First-principles data

crystal, space group, case, theory, remark, result
orthorhombic PdPbS (palladium lead sulfide), #29, constrained to the PdSnS lattice, BEEF-vdW, -, density of states within about 0.4 eV of the Fermi level 0.304 states/eV per atom
LiZn2GaS4, I-42m, "-2.4% biaxial strain in the (100) plane, other dimensions held", DFT (r2SCAN), -, calculated smallest direct gap 3.328 eV
hexagonal NaNbS2 (sodium niobium sulfide), #187, (0001) plane strained biaxially by -1%, DFT (r2SCAN), -, mean electron mass 0.54 m_e
tetragonal LuCuNiGe2 (lutetium copper nickel germanide), #119, -, MACE-MPA-0 (machine-learned potential), without LO-TO splitting, top optical phonon 238 cm-1
SeO3, Cmcm, -, DFT (LDA), doubtful: it relaxed to a cell whose proportions differ from the given one's by over 8%, calculated smallest direct gap 1.749 eV
C26H10N4Se4, P-1, -, HSE06+D3(BJ), -, calculated smallest direct gap 0.841 eV
monoclinic Mo2WS2Se4, #8, (001) plane strained biaxially by -3.6%, r2SCAN+D3(BJ), -, "energy relative to the unstrained cell 23.72 meV/atom; mean in-plane stress, positive in tension -5.814 GPa"
hexagonal intermetallic NbAuMg, #194, -, PET-MAD-S 1.6 (machine-learned potential), -, shear modulus (Hill average) 45.58 GPa; Young's modulus (Hill average) 120.7 GPa; elastic constant C11 175.5 GPa; elastic constant C12 83.24 GPa; elastic constant C13 66.21 GPa; elastic constant C33 253.1 GPa